r²SCAN+rVV10 with HSE06 band edges run on Pnma Sb2Se3(100) on F-43m CdS(110) finished: valence band offset of Sb2Se3 with respect to CdS = 0.595 eV, conduction band offset of Sb2Se3 with respect to CdS = -0.174 eV [measured: the interface of CdS with Sb2Se3: conduction band offset 0.01 eV (Sb2Se3's edge is the higher, film, from valence band offset and separately derived band gaps, HAXPES Kraut method)]
r²SCAN+rVV10 with HSE06 band edges run on cubic NaCl (100)/cubic BaO (100) heterojunction, coincidence cell 2 finished: valence band offset of NaCl with respect to BaO = -2.80 eV, conduction band offset of NaCl with respect to BaO = 0.655 eV
r²SCAN+rVV10 with HSE06 band edges run on tetragonal NbO2 (100)/tetragonal CdSnAs2 (101) heterojunction finished: valence band offset of NbO2 with respect to CdSnAs2 = -0.428 eV, conduction band offset of NbO2 with respect to CdSnAs2 = 0.898 eV
r²SCAN+rVV10 with HSE06 band edges run on cubic AlP (100)/monoclinic PaOBr3 (10-1) heterojunction finished: valence band offset of AlP with respect to PaOBr3 = 0.418 eV, conduction band offset of AlP with respect to PaOBr3 = -0.120 eV
r²SCAN+rVV10 with HSE06 band edges run on rhombohedral CdCN2 (01-12)/monoclinic HfZrO4 (001) [ferroelectric hafnia (100)] heterojunction, coincidence cell 2 finished: valence band offset of CdCN2 with respect to HfZrO4 = 1.85 eV, conduction band offset of CdCN2 with respect to HfZrO4 = -0.274 eV
r²SCAN+rVV10 with HSE06 band edges run on R-3m Ba2NF(10-14) on F-43m InP(110) finished: valence band offset of Ba2NF with respect to InP = 0.00632 eV, conduction band offset of Ba2NF with respect to InP = 0.463 eV
r²SCAN+rVV10 with HSE06 band edges run on cubic Tl2PtCl6 (111)/trigonal ZrSe2 (0001) heterojunction finished: valence band offset of Tl2PtCl6 with respect to ZrSe2 = -1.32 eV, conduction band offset of Tl2PtCl6 with respect to ZrSe2 = 0.397 eV
r²SCAN+rVV10 with HSE06 band edges run on orthorhombic La3TaO7 (100)/TiO2 (112) [I41/amd] heterojunction finished: valence band offset of La3TaO7 with respect to TiO2 = 2.82 eV, conduction band offset of La3TaO7 with respect to TiO2 = 4.15 eV
r²SCAN+rVV10 with HSE06 band edges run on P2/c ScNbO4(010) on Pna21 MgSiN2(010) finished: valence band offset of ScNbO4 with respect to MgSiN2 = -0.905 eV, conduction band offset of ScNbO4 with respect to MgSiN2 = -1.36 eV
r²SCAN+rVV10 with HSE06 band edges run on pyrochlore Gd2Ti2O7 (110)/γ-Sr2GeSe4 (010) heterojunction (remark: 4f levels left out) finished: valence band offset of Gd2Ti2O7 with respect to Sr2GeSe4 = -2.27 eV, conduction band offset of Gd2Ti2O7 with respect to Sr2GeSe4 = -0.414 eV
r²SCAN+rVV10 with HSE06 band edges run on orthorhombic Sb2Se3 (100)/tetragonal AlInP2 (100) [zincblende (110)] heterojunction finished: valence band offset of Sb2Se3 with respect to AlInP2 = -0.233 eV, conduction band offset of Sb2Se3 with respect to AlInP2 = -1.08 eV
r²SCAN+rVV10 with HSE06 band edges run on hexagonal NaO (0001)/rhombohedral CrBr3 (0001) heterojunction finished: valence band offset of NaO with respect to CrBr3 = 1.11 eV, conduction band offset of NaO with respect to CrBr3 = 2.08 eV
r²SCAN+rVV10 with HSE06 band edges run on tetragonal Ba2ZrO4 (001)/tetragonal AlInP2 (100) [zincblende (110)] heterojunction finished: valence band offset of Ba2ZrO4 with respect to AlInP2 = -1.29 eV, conduction band offset of Ba2ZrO4 with respect to AlInP2 = 1.13 eV
r²SCAN+rVV10 with HSE06 band edges run on orthorhombic CaNb2O4 (010)/tetragonal RbAgO (101) heterojunction finished: valence band offset of CaNb2O4 with respect to RbAgO = 1.38 eV, conduction band offset of CaNb2O4 with respect to RbAgO = 0.596 eV
r²SCAN+rVV10 with HSE06 band edges run on Pnma GeS(100) on R-3m GeSb2Te4(0001) finished: valence band offset of GeS with respect to GeSb2Te4 = -0.452 eV, conduction band offset of GeS with respect to GeSb2Te4 = 1.01 eV
r²SCAN+rVV10 with HSE06 band edges run on hexagonal MoS2 (0001)/orthorhombic perovskite NaMgF3 (010) heterojunction finished: valence band offset of MoS2 with respect to NaMgF3 = 4.08 eV, conduction band offset of MoS2 with respect to NaMgF3 = -4.08 eV